{"formula": "dissociation of adsorbed AlH2I into adsorbed AlH2 and an adsorbed I atom on Al-terminated γ-TiAl(110)", "xc": "rev-vdW-DF2", "remark": "this method missed its lab check", "transition-state level on the energy profile, with the gas-phase reactant as zero [eV]": -1.86}
{"formula": "beta-Si3N4", "case": "Mn(Si) defect, charge state -2, 5 unpaired electrons, free-carrier scattering neglected, defect concentration 1 × 10²⁰ cm⁻³", "xc": "HSE06 (partly with r2SCAN force constants) + T-matrix and Boltzmann transport", "remark": "the same calculation in r2SCAN missed its lab check on dopants that give free carriers; the defect's scattering is probably a little low; leaves out scattering by the defect's spin or reorientation; this method makes the pure crystal's conductivity far too high", "mean defect-induced phonon scattering rate at 2 THz [ns⁻¹]": 1.8, "mean defect-induced phonon scattering rate at 3 THz [ns⁻¹]": 35, "mean defect-induced phonon scattering rate at 4 THz [ns⁻¹]": 170, "mean defect-induced phonon scattering rate at 6 THz [ns⁻¹]": 200, "mean defect-induced phonon scattering rate at 8 THz [ns⁻¹]": 190, "mean defect-induced phonon scattering rate at 12 THz [ns⁻¹]": 150}
{"formula": "an antiparallel bilayer of CdI2-type CaCl2 on InSe sliding from AbbA BaC to AbbA CbA stacking", "case": "sites lettered from the bottom, anions in capitals, strained to a common lattice", "xc": "rev-vdW-DF2", "remark": "not checked against measurements", "a-axis lattice constant [angstrom]": 4.048, "change in the electrostatic potential step (top vacuum minus bottom vacuum) [mV]": 81.3, "magnitude of ΔP_2D/2 on switching (out-of-plane dipole per unit area) [pC/m]": 0.360}
{"formula": "cluster of 4 Ir atoms on the bare RuAl(110) surface", "case": "minimum-energy configuration found, non-reacted with the surface", "xc": "PBEsol", "remark": "the same calculation in r2SCAN+rVV10 missed its lab check; a larger cell may hold a lower, longer shape", "per-atom dissociation energy of the supported cluster into isolated adatoms [eV]": 0.52, "E_detach (one atom to an isolated adatom) [eV]": 0.70, "E/atom above the bulk metal [eV]": 0.97, "average energy per atom needed to remove all atoms of the cluster from the surface to vacuum as free atoms [eV]": 7.41, "energy required to break up into separate 2- and 2-atom clusters on the surface [eV]": 0.54}
{"formula": "thermal ALD of Mo on Mo(110) from MoO2Cl2, then CH3OH", "case": "doses: 10 Pa for 2 s then 100 Pa for 10 s, with 5 s purges", "xc": "a mean-field microkinetic model on r2SCAN+rVV10//rev-vdW-DF2 (worse than guessing on published processes)", "remark": "this model missed its lab check; saturation is unsure, as dense layers rebuild the surface; no growth of Mo; that may be false, as this functional puts deposition too far uphill", "net areal density of Mo atoms added per cycle at 200 °C [atoms/nm²]": 0.00}
{"formula": "zinc-blende BN", "case": "Al(B) defect, neutral defects at 1e20 cm⁻³", "xc": "HSE06 (partly with r2SCAN force constants) + T-matrix and Boltzmann transport", "remark": "the same calculation in r2SCAN missed its lab check", "average inverse relaxation time for phonon-defect scattering at 3 THz (force-constant change ΔK only) [ns⁻¹]": 0.054, "average inverse relaxation time for phonon-defect scattering at 4 THz (force-constant change ΔK only) [ns⁻¹]": 0.18, "average inverse relaxation time for phonon-defect scattering at 6 THz (force-constant change ΔK only) [ns⁻¹]": 1.0, "average inverse relaxation time for phonon-defect scattering at 8 THz (force-constant change ΔK only) [ns⁻¹]": 4.2, "average inverse relaxation time for phonon-defect scattering at 12 THz (force-constant change ΔK only) [ns⁻¹]": 50, "average inverse relaxation time for phonon-defect scattering at 16 THz (force-constant change ΔK only) [ns⁻¹]": 100}
{"formula": "amorphous Al2O3 with 7.2 OH per nm²", "case": "reaction O-H* + Mo(NMe2)4 → O-Mo(NMe2)3* + HNMe2 (Mo(NMe2)4 = tetrakis(dimethylamido)molybdenum) at a full inhibitor layer of aniline (bound by aniline + OH* → C6H6N* + H2O; 4.5 per nm²), less one molecule per cell,, 1.11 nm² cell", "xc": "optB88-vdW//r2SCAN+rVV10", "remark": "not checked against measurements; from a constrained structure, not a true saddle; one patch of a glass that a learned potential made; the slab has a lower form", "energy of the transition state with respect to the separated reactants [eV]": 4.35, "energy barrier with respect to the adsorbed state [eV]": 5.29, "ΔE_TS, inhibited minus uninhibited surface, each at its best site [eV]": 5.59}
{"formula": "alpha-quartz SiO2", "case": "Al(Si)–As(Si) center, charge +1, spin 1/2, about C1 symmetry, nucleus: O with 2 Si at 1.60 to 1.63 Å, 2.62 Å from the atom with the most spin", "xc": "HSE06", "remark": "HSE06, which gave the structure, may spread the hole too far", "¹⁷O HFC principal value A_ii (lowest in magnitude) [MHz]": 2.34, "¹⁷O HFC principal value A_ii (second largest in magnitude) [MHz]": 2.77, "¹⁷O HFC principal value A_ii (greatest in magnitude) [MHz]": -9.88, "core-polarisation term of the isotropic ¹⁷O HFCC [MHz]": 3.31}
{"formula": "gaseous SiHCl2SiHCl2", "xc": "ωB97X-D3(BJ)", "permanent dipole moment [D]": 0.00}
{"formula": "diamond cubic Si", "sg": "Fd-3m, No. 227", "case": "C(Si)–H(i) center, charge 0, spin 1/2, about C3v symmetry, nucleus: Si with 4 Si at 2.35 to 2.36 Å, 5.68 Å from the atom with the most spin, mean of 3 alike", "xc": "DD-PBE0 on HSE06 geometries", "Voronoi spin population of the atom [electrons]": 0.021}
{"formula": "Si2N2O", "sg": "Cmc21, No. 36", "case": "Fe(Si) defect, charge +1, spin 3/2, about C1 symmetry, nucleus: Si with 1 O at 1.61 Å and 3 N at 1.71 to 1.76 Å, 2.99 Å from the atom with the most spin", "xc": "HSE06", "remark": "the ground state is unsure; the isotropic part lacks core polarization", "²⁹Si HFC A_xx (principal value of smallest magnitude) [MHz]": -4.81, "²⁹Si A-tensor principal component of second-largest magnitude [MHz]": -5.31, "²⁹Si principal hyperfine coupling constant of largest magnitude [MHz]": -7.48}
{"formula": "nitrogen transfer from adsorbed HCN to the Si-terminated TiSi(210) surface (b < c < a setting) to form adsorbed CH", "xc": "harmonic transition-state theory on rev-vdW-DF2", "remark": "this method missed its lab check on barriers", "base-10 logarithm of the forward reaction rate constant in s⁻¹ at 200 °C": 4.1, "base-10 logarithm of the forward reaction rate constant in s⁻¹ at 300 °C": 5.7, "base-10 logarithm of the forward reaction rate constant in s⁻¹ at 400 °C": 6.8, "log10 of the reverse rate constant in s⁻¹ at 300 °C, per site at unit coverages": 0.0, "log10 of the reactive uptake coefficient per gas-surface collision at T = 300 °C": 0.0}